| Formula | System | Theory | Remark | Change in work function on coating [eV] |
|---|---|---|---|---|
| bare Cu(111) | ordered monolayer of the sulfonic acid C10H5F17O3S (R-SO3H → RSO3* + ½ H2, R = 1H,1H,2H,2H-perfluorodecyl), 2.6 molecules per nm², 1 per cell | optB88-vdW on rev-vdW-DF2 geometries | this kind of calculation missed its lab check; such changes were mostly too negative; noisy by about 0.05 eV | -0.24 |
| bare W(110) substrate | ordered monolayer of the carboxylic acid C13H26O2 (R-COOH → RCOO* + ½ H2, R = dodecyl), 4.72 molecules per nm², 1 per cell | r2SCAN+rVV10 on rev-vdW-DF2 geometries | this kind of calculation missed its lab check; such changes were mostly too negative | -2.37 |